[MACE-MPA-0 (machine-learned potential)] Li4Sr (P63/mmc), neutral Li vacancy (next to 12 Li), 30-atom cell, Li-rich: E_f = 0.33 eV
[PBEsol] GaAs, neutral Vac_{Ga} center, 32-atom cell, Ga-rich growth conditions (remark: doubtful): E_f = 3.37 eV
[SevenNet-0 (machine-learned potential)] M'-YTaO4 (#13), neutral Vac_{Ta} center, 24 atoms per supercell, pure elements as reference: E_f = 17.14 eV
[LDA] ordered Ga0.8Al0.2P (#44), neutral Al_{P} center (next to 4 Ga), 30 atoms per supercell, pure elements as reference (remark: doubtful: it includes the strain energy of another functional's geometry): E_f = 2.77 eV
[PBE] Zr3Ge3N8 (#146), neutral Vac_{Ge} center, 28 atoms per supercell, pure elements as reference (remark: doubtful): E_f = 6.00 eV
[SCAN] Ge2Si5 (#8), neutral Ge_{Si} center (site 2 of 10), 42-atom cell, Si-rich growth conditions (remark: doubtful: it includes the strain energy of another functional's geometry): E_f = -0.02 eV
[PET-MAD-S 1.6+D3(BJ) (machine-learned potential)] Cu2ZnSnS4 (I-4), neutral Sn-on-Zn antisite, 32-atom cell, from the pure elements: E_f = 2.44 eV
[SevenNet-l3i5 (machine-learned potential)] ScGe2SbTe5 (#156), neutral H_{i} center, 36 atoms per supercell, pure elements as reference (remark: doubtful: it includes the strain energy of another functional's geometry): E_f = 0.78 eV
[PBEsol] GeSiC (#156), neutral Vac_{Si} center (3-fold site), 24 atoms per supercell, pure elements as reference (remark: doubtful): E_f = -1.31 eV
[PBE] Ga2PAs (Cm), neutral As vacancy (site 1 of 2), 32-atom cell, from the pure elements: E_f = 3.23 eV
[PBEsol] PdCd3 (#221), neutral Vac_{Cd} center, 32-atom cell, Pd-rich growth conditions: E_f = 0.36 eV
[WC] TiTaMo2Si8 (#21), neutral H_{i} center, 24 atoms per supercell, pure elements as reference (remark: doubtful: it includes the strain energy of another functional's geometry): E_f = 0.92 eV